## SiO2 (Pna21), (010) surface, 10.7 Å film
r²SCAN results
surface energy per unit area: 2.16 J/m^2
lab value: SiO2 (phase not stated): mean surface energy = 0.3 J/m²

## (11-20)-oriented Nb2C surface (P-3m1, #164), thickness t = 7.8 Å
PBE results
remark: doubtful: it includes the strain energy of another functional's geometry
surface energy per unit area: 2.90 J/m^2

## (1 0 0)-oriented Li2Bi2Se3S surface (Imm2, #44), thickness t = 14.0 Å
LDA results
surface energy per unit area: 0.38 J/m^2

## (0 0 1)-oriented MnP-type CrP surface (Pnma, #62), thickness t = 11.9 Å
PBE results
remark: doubtful
surface energy per unit area: 2.28 J/m^2

## (1 0 0)-oriented MnPBr surface (Pca21, #29), thickness t = 11.7 Å
PET-OMat-S (machine-learned potential) results
remark: not the ground state
surface energy per unit area: -0.17 J/m^2

## ScCu2N2I (P-6m2), (11-20) surface, 4.8 Å film
LDA results
remark: doubtful: it includes the strain energy of another functional's geometry
surface energy per unit area: 0.89 J/m^2

## LaAl4 (I4/mmm), (100) surface, 4.3 Å film
PET-MAD-S 1.6 (machine-learned potential) results
surface energy per unit area: 1.06 J/m^2

## TaS (P-6m2), (11-20) surface, 8.2 Å film
BLYP results
remark: doubtful: it includes the strain energy of another functional's geometry
surface energy per unit area: 0.73 J/m^2

## Cu2MnSn (Ama2), (100) surface, 8.5 Å film
MACE-MPA-0 (machine-learned potential) results
remark: not the ground state
surface energy per unit area: 0.90 J/m^2

## (1 0 0)-oriented FeNiB2 surface (Pmn21, #31), thickness t = 4.6 Å
r²SCAN results
remark: doubtful: it includes the strain energy of another functional's geometry
surface energy per unit area: 3.19 J/m^2

## (1 1 0)-oriented anatase-type ZrO2 surface, thickness t = 5.7 Å
PBEsol results
surface energy per unit area: 1.45 J/m^2
lab value: ZrO2 (amorphous): mean surface energy = 0.5 J/m² (surface in air, drop solution calorimetry)

## Sc2O3 (P-3m1), (0001) surface, 11.1 Å film
SevenNet-0 (machine-learned potential) results
surface energy per unit area: 0.39 J/m^2

## (0 0 1)-oriented Cs2Se surface (Pnma, #62), thickness t = 16.0 Å
PBEsol results
surface energy per unit area: 0.18 J/m^2

## KTlI2 (P4/mmm), (110) surface, 9.2 Å film
PET-OMat-S (machine-learned potential) results
surface energy per unit area: 0.10 J/m^2

## (0 1 0)-oriented Ge2SiN4 surface (P21/m, #11), thickness t = 4.5 Å
LDA results
surface energy per unit area: 2.70 J/m^2

## HfO2 (P42/nmc), (100) surface, 5.3 Å film
PBE+rVV10L results
remark: doubtful: it includes the strain energy of another functional's geometry
surface energy per unit area: 1.94 J/m^2

## (11-20)-oriented BAlAsBi surface (R3m, #160), thickness t = 3.9 Å
MS2 results
remark: doubtful: it includes the strain energy of another functional's geometry
surface energy per unit area: 0.66 J/m^2

## (0 1 0)-oriented HfSiO4 surface (Cmmm, #65), thickness t = 9.8 Å
LDA results
remark: doubtful: it includes the strain energy of another functional's geometry
surface energy per unit area: 1.85 J/m^2

## WNbSi4 (I41/amd), (001) surface, 16.0 Å film
r²SCAN results
remark: doubtful: it includes the strain energy of another functional's geometry
surface energy per unit area: 2.24 J/m^2

## (1 0 0)-oriented MgNi2P surface (Pnma, #62), thickness t = 6.4 Å
PBE results
remark: doubtful: it includes the strain energy of another functional's geometry
surface energy per unit area: 1.32 J/m^2

## (1 1 0)-oriented CoNiAl2 surface (P4/mmm, #123), thickness t = 4.0 Å
PBE results
remark: doubtful: it includes the strain energy of another functional's geometry
surface energy per unit area: 1.88 J/m^2

## LiAl3 (I4/mmm), (100) surface, 6.1 Å film
PET-MAD-S 1.6 (machine-learned potential) results
surface energy per unit area: 0.95 J/m^2

## (1 1 0)-oriented zinc-blende BeS surface, thickness t = 15.5 Å
SCAN results
remark: doubtful: it includes the strain energy of another functional's geometry
surface energy per unit area: 0.74 J/m^2

## ilmenite CdSnO3 (R-3), (0001) surface, 19.7 Å film
MACE-MPA-0 (machine-learned potential) results
surface energy per unit area: 0.63 J/m^2

## NiP (Pbca), (010) surface, 10.3 Å film
RPBE results
remark: doubtful: it includes the strain energy of another functional's geometry
surface energy per unit area: 0.67 J/m^2

## Cd2ZnS2Se (Imm2), (010) surface, 6.2 Å film
PBE results
surface energy per unit area: 0.37 J/m^2

## (1 1 0)-oriented CsCl-type PdIn surface, thickness t = 13.8 Å
BLYP results
remark: doubtful: it includes the strain energy of another functional's geometry
surface energy per unit area: 0.20 J/m^2

## (1 1 0)-oriented LuNbO4 surface (I41/amd, #141), thickness t = 5.0 Å
r²SCAN results
remark: doubtful: it includes the strain energy of another functional's geometry
surface energy per unit area: 0.94 J/m^2

## AlPO4 (P21), (001) surface, 4.5 Å film
revPBE+D3(BJ) results
remark: doubtful: it includes the strain energy of another functional's geometry
surface energy per unit area: 0.56 J/m^2

## (0 1 0)-oriented CoNiF4 surface (Cmmm, #65), thickness t = 13.3 Å
CHGNet 0.3.0 (machine-learned potential) results
surface energy per unit area: 0.39 J/m^2

## HfSi (P63/mmc), (10-10) surface, 6.5 Å film
PBE results
surface energy per unit area: 1.35 J/m^2

## (1 1 0)-oriented rock-salt ScN surface, thickness t = 9.5 Å
PBEsol results
surface energy per unit area: 2.89 J/m^2